DFT results

With DFT (LDA), we obtain for an isolated sheet of SbVSe4 (uniaxially strained in-plane by -0.8%, normal to a shortest lattice vector) a calculated band gap of 0.00 eV.
With DFT-r2SCAN, we obtain for ZrRu (Pm-3m) (with the lattice vectors of TiRu) a calculated band gap of 0.00 eV.
In the lab, ZnSe (P63mc) shows a band gap of 2.8 eV (wurtzite, 0 K, direct). Calculations on hexagonal zinc selenide with PBE0@PBE yield a calculated band gap of 2.87 eV.
In experiments on unstrained C (diamond, Fd-3m), the band gap is 5.4 eV (298 K). With GW (G0W0@PBE), we obtain for carbon (Fd-3m) ((001)-plane biaxial strain: +2%, cell clamped out of plane) a calculated band gap of 4.93 eV.